Calculated properties

| Crystal | Space group | System | Functional | Magnetic moment [Bohr magnetons per atom] |
|---|---|---|---|---|
| Ti3V2S2Se8 | P3m1, #156 | on the lattice of Zr3V2S2Se8 | DFT (LDA) | 0.14 |